DFT results

Formula & Space group & Case & Method & Remark & Result \\
\hline
CdMgSc$_{6}$C$_{2}$ & Fm$\bar{3}$m & biaxially strained by +3% in the (001) plane, cell otherwise fixed & GGA-PBEsol & - & DOS within ~0.2 eV of E$_{F}$ 1.271 states/eV per atom; total energy per atom referenced to zero strain 19.23 meV per atom; mean in-plane stress (negative in compression) 5.514 GPa \\
ReZnS$_{4}$ & P2/m & - & GGA-PBE & - & DOS within ~0.2 eV of E$_{F}$ 0.465 states/eV per atom \\
W6Mo & Fmmm & -1% biaxial strain in the (010) plane & GGA-PBE & - & DOS within ~0.2 eV of E$_{F}$ 0.485 states/eV per atom; total energy per atom referenced to zero strain 5.574 meV per atom; mean in-plane stress (negative in compression) -5.711 GPa \\
AgAu$_{3}$Pd$_{2}$ & C2/m & biaxially strained by +1% in the (001) plane, cell otherwise fixed & vdW-DF2 & - & DOS within ~0.2 eV of E$_{F}$ 0.370 states/eV per atom; total energy per atom referenced to zero strain 2.179 meV per atom; mean in-plane stress (negative in compression) 1.799 GPa \\
BiTlSSe & P4/mmm & - & GGA-PBE & doubtful & DOS within ~0.2 eV of E$_{F}$ 0.411 states/eV per atom; average v$_{F}$ 4.261 10⁵ m/s \\
Mn3Fe3GaGe & P4mm & +2.25% biaxial strain in the (001) plane, other dimensions held & r²SCAN & - & DOS within ~0.2 eV of E$_{F}$ 0.716 states/eV per atom; near-E$_{F}$ spin polarization -74.83 %; largest on-site spin moment 3.069 μB \\
SrCaRu2O6 & I-42m & - & SCAN & - & DOS within ~0.2 eV of E$_{F}$ 0.838 states/eV per atom \\
Ir$_{3}$Ti$_{3}$GeSi$_{2}$ & P$\bar{6}$2m & - & RPBE & - & DOS within ~0.2 eV of E$_{F}$ 0.658 states/eV per atom \\
Fe2SeS & Pmc21 & - & GGA-PBEsol & doubtful & DOS within ~0.2 eV of E$_{F}$ 0.546 states/eV per atom \\
WGeSi & C2/m & - & GGA-PBE & doubtful & DOS within ~0.2 eV of E$_{F}$ 0.149 states/eV per atom \\
ordered Zr$_{0.5}$Ti$_{0.5}$Si & P2$_{1}$/m & biaxially strained by +1% in the (100) plane, cell otherwise fixed & GGA-PBE & - & DOS within ~0.2 eV of E$_{F}$ 0.310 states/eV per atom; total energy per atom referenced to zero strain 3.213 meV per atom; mean in-plane stress (negative in compression) 3.234 GPa \\
B2 LuMg & - & - & GGA-PBEsol & - & DOS within ~0.2 eV of E$_{F}$ 1.119 states/eV per atom; average v$_{F}$ 3.592 10⁵ m/s; direction-averaged Drude plasma frequency 4.671 eV; ⟨ρλ⟩ (orientational average) 10.14 10⁻¹⁶ Ω m² \\